Within bond-order (force field), Cd2SeTe [R3m] is found to have a K<sub>0</sub> of 44 GPa. A 2D form of tantalum(IV) selenide (TaSe<sub>2</sub>) (under an in-plane biaxial strain of +2.4%) was studied in PBE, where its mean nearest-neighbor separation equals 2.635 angstrom, its thickness d from the bottommost to the topmost atom equals 3.304 angstrom, its min. Se–1NN distance equals 2.635 angstrom and its longest Se bond length in the first coordination shell equals 2.635 angstrom. Within PBE, B2 GdZn (remark: without LO-TO splitting) is found to have a maximum zone-center phonon frequency (no LO-TO splitting) of 125 cm⁻¹. Within MACE-MPA-0 (machine-learned potential), YScAlN<sub>3</sub> [C2/m, monoclinic] (+2.4% strain along [001], no Poisson relaxation) is found to have a strain energy of 5.288 meV per atom and a uniaxial tensile stress (negative in compression) of 5.589 GPa.